First-principles data

Q: What does PBEsol+DMFT at 600 K with a fixed double counting, paramagnetic give for Co9Si (space group Imma) (double counting: fixed, bands: pbesol, kelvin: 600)?
A: The charge gap of the paramagnetic DMFT solution is 0.0 eV, the DMFT quasiparticle mass enhancement m*/m_b is 3.39, the electronic specific heat coefficient γ per formula unit from dynamical mean-field theory is 372.3 mJ/(mol K²), the maximum persistent local moment μ_loc (one Cartesian component, paramagnetic DMFT) is 1.26 Bohr magnetons and the maximum DMFT instantaneous local moment √⟨m_z²⟩ is 1.76 Bohr magnetons.

Task: estimate the PBEsol+DMFT at 600 K with a fixed double counting result for Ti2V3N5 (space group No. 12).
Answer: DMFT magnetic-ion character of the band-edge states (lesser of the two edge values, 0 if there is no gap or a broad band defines it) 0.00 %

Task: estimate the DFT-r2SCAN result for Sm2MoMn3Ge4 (space group P-4m2) (remark: 4f moments left out).
Answer: largest local moment 3.66 Bohr magnetons, net magnetization 0.12 T, absolute spin polarisation at the Fermi level 20 % and energetic preference for ferromagnetism over the lowest-lying alternative ordering -89 meV per magnetic atom

Task: estimate the DFT-r2SCAN result for MgSiO3 (space group No. 155).
Answer: magnetic moment 0.00 Bohr magnetons per atom

Q: What does r²SCAN+U+rVV10 give for MnFe6Sc4GaO18 (space group No. 14)?
A: The net magnetization after relaxing the spin orientations is 0.11 T and the stabilization energy of the lowest collinear or noncollinear state relative to the ferromagnet is 204 meV per magnetic atom.

Q: What does DFT-HSE06 give for SbBr2Cl9 (space group No. 2)?
A: The calculated lowest direct bandgap is 3.03 eV.

Q: What does r²SCAN+rVV10 give for YMo4N5 (space group No. 51)?
A: The density ρ is 7.49 g/cc, the energy above the convex hull of competing phases is 11 meV atom⁻¹, the cohesion energy is 6.14 eV per atom and the DOS at E_F is 0.22 per eV per atom.

Q: What does DFT-r2SCAN give for Y4Ge (space group No. 14) (no spin)?
A: The volume per atom is 29.7 Å3/atom.

Q: What does DFT-r2SCAN give for V8WGe(132) surface (space group No. 88)?
A: The work function Φ is 4.68 eV.

Q: What does DFT-r2SCAN give for Sc2Co4H (space group No. 160)?
A: The incompressibility is 138 GPa.

Q: What does DFT-r2SCAN give for Cr3NiGe4 (space group R3)?
A: The density ρ is 7.52 g/cc, the energy above the convex hull of competing phases is 115 meV atom⁻¹, the cohesion energy is 3.80 eV per atom and the DOS at E_F is 0.37 per eV per atom.

Q: What does DFT-r2SCAN give for Ga2MoO6 (space group No. 162)?
A: The volume per atom is 10.0 Å3/atom.

Task: estimate the r²SCAN+rVV10 result for BiAuSc2O6 (space group No. 73).
Answer: density ρ 7.36 g/cc, energy above the convex hull of competing phases 82 meV atom⁻¹ and cohesion energy 5.47 eV per atom

Q: What does r²SCAN+rVV10 give for K4Re2OCl10 (space group I4/mmm)?
A: The volume per atom is 25.0 Å3/atom.

Q: What does DFT-r2SCAN give for Al2IrO5 (space group No. 15)?
A: The largest local moment is 0.41 Bohr magnetons, the net magnetization is 0.00 T and the energetic preference for ferromagnetism over the lowest-lying alternative ordering is -44 meV per magnetic atom.

Q: What does r²SCAN+rVV10 give for RhTaMoO7 (space group No. 20) (no spin)?
A: The calculated lowest direct bandgap is 0.95 eV.

Q: What does DFT-r2SCAN give for the (11-20) surface of Co2Ga3 (space group P-3m1)?
A: The surface formation energy is 1.40 J m-2.

Task: estimate the r²SCAN+rVV10 result for Al3RhO6 (space group No. 14).
Answer: magnetic moment 0.00 Bohr magnetons per atom

Q: What does DFT-r2SCAN give for Zr3TiB8 (space group No. 191)?
A: The shear modulus μ is 243 GPa and the Young's modulus of elasticity is 548 GPa.

Q: What does DFT-r2SCAN give for CaFeIn3O4 (space group Cm)?
A: The E_form is -1.70 eV per atom.

Task: estimate the r²SCAN+rVV10 result for IrO3F (space group No. 2).
Answer: volume per atom 12.4 Å3/atom

Q: What does r²SCAN+rVV10 give for Sc2SnSiSe6 (space group No. 15)?
A: The E_form is -1.22 eV per atom.

Q: What does DFT-r2SCAN give for RbN (space group No. 141)?
A: The largest local moment is 0.15 Bohr magnetons, the net magnetization is 0.00 T and the absolute spin polarisation at the Fermi level is 0.00 %.

Task: estimate the DFT-r2SCAN result for CrNb5O6 (space group No. 123).
Answer: magnetic moment 0.00 Bohr magnetons per atom